DFT results

SiO2 on InGaZnO4 (both amorphous, model 2), Ga atom (bonded to 4 O at 1.82 to 1.89 Å; 3.7 Å from the defect's centre; 1.5 Å into the amorphous InGaZnO4 from the interface) at C on O's site with added F (charge +5; 4.4 Å into the amorphous InGaZnO4 from the interface) in a stack by r2SCAN ΔSCF on HSE06 geometries (remark: atoms' shifts narrowly missed their lab check; one small model of the interface; includes a wider rearrangement of the stack; an unsure alignment; atoms move off their sites) => Ga 2p BE shift vs. the same atom without the defect 1.57 eV
clean Ag(111) single-crystal surface, ordered monolayer of the carboxylic acid C13H23F3O2 (R-COOH → RCOO* + ½ H2, R = 12,12,12-trifluorododecyl), grafting density 4.63 molecules/nm², 1 per simulation cell by rev-vdW-DF2 (remark: this kind of calculation missed its lab check; such changes were mostly too negative) => work function change upon coating 1.09 eV
Ta substituted for one Ti atom 2.2 Å below the TiN(100) surface by r2SCAN+rVV10 on rescaled rev-vdW-DF2 geometries (remark: the same calculation in rev-vdW-DF2 missed its lab check on pure metals; reference state: run without spin, though it may be magnetic) => seg. energy (ref. like site at depth 4.2 Å, negative favors this site) 0.07 eV
the reaction CHCHCHCHCCH* + O* → CHCHCCHCCH* + OH* on Ir(100) by RPBE//rev-vdW-DF2 (remark: not checked against measurements) => ΔE_rxn (species adsorbed separately) -0.08 eV
NiSi (space group Pnma), free-standing 1.11 nm thick (001) film, 16 atomic layers, both faces Si-terminated and cut 0.59 Å above the next Ni layer, with 5.9 N atoms/nm² adsorbed in an ordered layer on the top face, 300 K, current along [100] by PBEsol on rescaled r2SCAN geometries (remark: not checked against measurements) => ballistic conductance per unit width 6.53 G₀/nm, G_ballistic/A 0.455 ×10¹⁵ S/m², ballistic conductance per unit area relative to bulk 0.696, CRTA conductivity divided by the bulk value at identical τ 0.396, G_bal/G_bal,clean along the same crystal direction 1.02
cubic BAs (space group F-43m), Sn on B's site, charge +1 by PBEsol (partly with r2SCAN force constants) + T-matrix (remark: not checked against measurements; from a small supercell, whose images affect the defect strongly) => lowest resonance frequency in phonon scattering from the phase shifts, including broad resonances 2.8 THz
clean Si(001)-2×1, band of the Si-H stretch of SiH bonded to three Si (one mode per cell) at the reacting site after the step GeH3CH3(g) → GeH2CH3* + H* (at the two atoms of one dimer (bare Si and bare Si)), 2.4 nm² cell by rev-vdW-DF2 (remark: not checked against measurements; the product may have lower forms) => absolute IR intensity A per cell (E-field perpendicular to the surface) 12 km/mol
elementary step HCHO(ad) → HCO(ad) + H(ad) on acac-modified Mo(110) (ligand density 2.3 nm⁻²), 1.75 nm² cell, acac: acetylacetonate by harmonic transition-state theory on r2SCAN+rVV10//rev-vdW-DF2 (remark: the same calculation in rev-vdW-DF2 missed its lab check on clean surfaces' barriers; the layer rearranges into a higher form than its reference, and a lower one may exist; the layer has a lower arrangement that the search missed) => log10 of the site-normalized backward rate constant in s⁻¹ at unit coverages, 300 °C 5.6
α-Al2O3 (space group R-3c), complex of Al-site Si and O-site C (Si_Al–C_O), most stable configuration of each charge state by DFT-r2SCAN (remark: the supercell may bias an open shell's anisotropy; not checked against measurements) => linear strain dependence of the formation energy under in-plane biaxial tension on (001), defect charge +1, Fermi level pinned at the valence band edge 35 meV/%, dE_f/dε for uniaxial stress ∥ [100] (ε > 0 in tension, q = +1, E_F = E_VBM, min. over orientations) -11 meV/%, max. dE_f/dε over orientations (uniaxial stress ∥ [100], tensile ε > 0, q = +1, E_F = E_VBM) 33 meV/%
gas-phase ligand exchange Cu(P(CH3)3)(acac) + Al(CH3)3 → Cu(P(CH3)3)(CH3) + Al(acac)(CH3)2, acac: acetylacetonate by PBE0-D3(BJ)//ωB97X-D3(BJ) (remark: not checked against measurements; a far lower saddle may exist) => H(TS) − H(separated reactants) at 298 K on the singlet (S = 0) surface -35.8 kJ/mol
quartz (SiO2) (space group P3221), complex of Si-site Ge and Si-site B (Ge_Si–B_Si), total magnetic moment 2 μB for q = +1 and 1 μB for q = 0, metastable configuration at q = 0 by HISS (remark: one vibration describes it poorly; from an extrapolated curve; such barriers missed their lab check, and real ones can be far lower) => classical barrier to hole trapping by the defect in charge state 0, from configuration-coordinate curves 0.31 eV, nonradiative hole capture barrier in the Marcus approximation, charge state 0 before capture 0.23 eV
normally bonded Si-Si pair close to the interface in SiO2-on-Si(001) model 2, 1.9 Å into the Si from interface 1, total charge +1, reaction: Si-H-Si → Si-Si + H on a nearby anion by HISS (remark: one path at one site in one model; the products have a lower arrangement; not checked against measurements) => back-reaction barrier, E_b,rev 0.83 eV, ΔE = E_final − E_initial 0.84 eV
OH-terminated anatase TiO2(001) with 4.7 terminal OH groups per nm², reaction O-H* + O-Ti(OEt)3* → (O)2Ti(OEt)2* + EtOH (later ligand exchange; following O-H* + Ti(OEt)4 → O-Ti(OEt)3* + EtOH; the grafted Ti is bonded to one O and one OH of the surface), lateral cell area of 1.28 nm² by transition-state theory on rev-vdW-DF2//r2SCAN+rVV10 (remark: r2SCAN+rVV10 missed its lab check on barriers; a higher saddle may lie on the way; a lower path may exist; the products lie above the transition state) => log10(k/s⁻¹) at 100 °C 6.4, log10(k/s⁻¹) at 200 °C 8.0, log10(k/s⁻¹) at 300 °C 9.0, log10(k/s⁻¹) at 400 °C 9.7
MoP (space group P-6m2), Ge migration by the vacancy mechanism, on P's site, paired with a vacancy of P by RPBE on r2SCAN geometries (remark: the same calculation in r2SCAN missed its lab check) => E_a for diffusion at constant c_v 1.79 eV
bixbyite In2O3, In-site Rh (Rh_In), charge +1, spin 1/2, on the In site with 6 O at a mean 2.18 Å, about Ci symmetry, nucleus: O with 4 In at 2.13 to 2.23 Å, 4.07 Å from the atom with the most spin, mean of 2 alike by DFT-HSE06 => principal component of A(¹⁷O) with the smallest absolute value -0.19 MHz, intermediate-magnitude principal value of the ¹⁷O hyperfine tensor -0.35 MHz, ¹⁷O A-tensor eigenvalue of largest magnitude -4.38 MHz, core-polarization contribution to the ¹⁷O isotropic hyperfine coupling constant 1.11 MHz
rutile SnO2, clean (110) surface, ordered monolayer of the amine C12H27N (R-NH2 → RNH2*, R = dodecyl) by optB88-vdW on rev-vdW-DF2 geometries (remark: not checked against measurements; sensitive to the slab's thickness; a small difference, which magnifies errors) => differential reaction energy per molecule from 2.33 to 3.11 molecules/nm² (negative = favorable) -2.5 eV
rhombohedral MoS2, Mo-site Ce (Ce_Mo) by DD-RSH-CAM (remark: not checked against measurements) => zero-phonon line energy E_ZPL for capture of an electron by the defect with charge -1 1.00 eV, reorganisation energy λ for electron capture by a centre of charge -1 0.03 eV, free-to-bound emission peak (radiative electron capture, initial q = -1) 0.97 eV, PL band width W(300 K) for electron capture by the -1 state 0.09 eV
lone S atom on free-standing monolayer h-BN with one B vacancy whose 3 bordering atoms are exchanged for O by RPBE-D3(0) on r2SCAN+rVV10 geometries (remark: barely checked against measurements) => BE at the most stable site (vs. gas-phase atom, positive if bound) 0.74 eV, change in adsorption energy from the pristine sheet to the deepest site, negative if more strongly bound -0.02 eV
clean Rh(111) single-crystal surface, ordered monolayer of the phosphonic acid C12H24F3O3P (R-PO(OH)2 → RPO3H* + ½ H2, R = 12,12,12-trifluorododecyl), grafting density 3.22 molecules/nm², 1 per simulation cell by rev-vdW-DF2 (remark: this kind of calculation missed its lab check; such changes were mostly too negative) => work function change upon coating -0.83 eV
zinc-blende SiC, C-site B (B_C), spin magnetic moments of 1 and 0 μB in charge states 0 and -1, respectively by HISS (remark: from an extrapolated curve; such barriers missed their lab check, and real ones can be far lower) => classical barrier to hole trapping by the defect in charge state -1, from configuration-coordinate curves 0.14 eV
gas-phase protonolysis Hf(N(CH3)2)4 + N2H4 → Hf(N(CH3)2)3(NH2NH) + HN(CH3)2 by ωB97X-D3(BJ) => R_Hf–N (reacting bond in reactant 1) 2.05 Å, MBO of the reacting Hf–N bond in reactant 1 1.04, Hf partial charge in the first reactant (Hirshfeld scheme) 0.70 e, internuclear distance of the reacting H–N bond in the second reactant 1.02 Å, second-reactant Mayer bond order for the H–N bond that undergoes reaction 0.99
atomic H adsorbed on Si-terminated CoSi2(111) precovered with 0.7 iPr-dad per nm², 1.49 nm² cell, iPr-dad: 1,4-diisopropyl-1,4-diazabutadiene by rev-vdW-DF2 (remark: this method missed its lab check on clean surfaces; the clean surface's cell may differ in width) => adsorption energy penalty vs. the clean surface (positive = weaker binding) 0.02 eV
HfZrO4 (space group Pc), Sb on Hf's site, polar orthorhombic phase, Hf and Zr in alternate (001) planes, charge 0, spin 1/2, about C1 symmetry, nucleus: Sb with 6 O at 2.02 to 2.33 Å, part of the defect and with the most spin by DFT-HSE06 (remark: this charge is never the stable one; the isotropic part lacks core polarization) => isotropic part of the ¹²¹Sb hyperfine tensor 16012 MHz, axial hyperfine parameter b of ¹²¹Sb (A∥ = A_iso + 2b) 85.9 MHz
HfSi2 (space group Cmcm), free-standing 0.83 nm thick (110) film, 14 atomic layers, both faces Si-terminated and cut 0.38 Å above the next Si layer, 300 K, current along [1-10] by RPBE on rescaled r2SCAN geometries (remark: not checked against measurements) => ballistic conductance per unit width 2.61 G₀/nm, G_ballistic/A 0.242 ×10¹⁵ S/m², ballistic conductance per unit area relative to bulk 0.968, CRTA conductivity divided by the bulk value at identical τ 0.608